{"compound": "BeHg3Se2Te2", "space_group": "Pmm2, No. 25", "system": "substitutional Sb on the Se site (SbSe) (next to 4 Hg), 1 in 8", "method": "HSE06", "calculated widest gap near the Fermi level [eV]": 0.231, "calculated gap between filled and empty levels [eV]": 0.000}
{"compound": "Mg3Al2GeO8", "space_group": "Cm", "system": "neutral O vacancy (site 6 of 8), 28-atom cell", "method": "evGW0@r²SCAN", "remark": "doubtful", "calculated widest gap near the Fermi level [eV]": 2.887}